Computed values

RPBE//rev-vdW-DF2 run on the reaction MoO2I2* → MoOI2* + O* on Mo(321) precovered with 5.4 Si per nm², 1.11 nm² cell finished: TS energy vs. gas-phase reactant = -1.89 eV, coverage-induced shift of the transition-state energy from its clean-surface value, both relative to the gas phase = 2.83 eV